ZnO, oxygen–zinc divacancy (V_O–V_Zn), spin-polarized, total moment 1 μB at charge state +1 and 0 μB at charge state 0; r2SCAN meta-GGA (remark: one charge would lose its carrier to a band; such barriers missed their lab check, and real ones can be far lower); classical thermal barrier for electron capture from the 1D configuration-coordinate model, starting charge state +1 0.71 eV; Marcus electron-capture barrier, q = +1 0.94 eV; hole capture barrier Eb (classical, CCD, initial charge state q = 0) 0.07 eV; hole capture barrier from Marcus theory (initial charge state 0) 0.07 eV
amorphous In-Ga oxide (In:Ga = 3:1), O atom (bonded to 3 In; 3.54 Å from the defect) at an O vacancy holding one H (charge +1; as H on metal; the missing O was bonded to 3 In and 1 Ga; nearest metals In at 2.1 Å, Ga at 2.2 Å, In at 2.2 Å, In at 2.5 Å and In at 3.4 Å); r2SCAN meta-GGA (remark: not checked against measurements; a learned potential made the glass; without the cell's charged background, about 0.2 eV higher per unit of positive charge; with the core hole its sign may differ); O 1s binding energy shift in the initial-state approximation, relative to the O mean in the pristine film -0.55 eV; O 1s binding energy shift without final-state effects, relative to the same atom in the absence of the defect 0.08 eV
aqueous cleavage of the In-O bond of In(OH)2(H2O)-OSn(OH)3 (a cluster model of an oxide of In, Ga, Zn or Sn, such as IGZO or ITO) by HF with H3O⁺, 3 more waters included explicitly, 1 mol dm⁻³ etchant with its components already associated, metal first takes up the new ligand; ωB97M-V/SMD//B3LYP-D4 (remark: this method missed its lab check; the change with temperature is unreliable; the metal has fewer neighbors than in many solids, so may react far more easily than its film; the metal may hold too few waters; ωB97M-V's barriers on metals are below measured ones; forms with a further bridge, which can be much lower, were left out); free energy of activation ΔG_act (80 °C, max. rise from reactants or any prior minimum) 46.4 kJ/mol; common logarithm of the transition-state theory (TST) rate per bond per second with 1 molar pre-associated etchant at 80 °C 6.0
a-SiOC (9 at.% C, H-free, Si42C10O64 supercell), reaction Si-C + H2S → Si-SH + H-C of one molecule with one Si-C bond, for the bond that gave the lowest TS in the search; rev-vdW-DF2 on r2SCAN+rVV10 geometries (remark: barely checked against measurements; the glass is a bond-switching model; probably about 0.2 eV too low, to judge by coupled cluster on molecules); activation barrier ΔE‡ referenced to the molecule's most stable precursor state at the bond 1.91 eV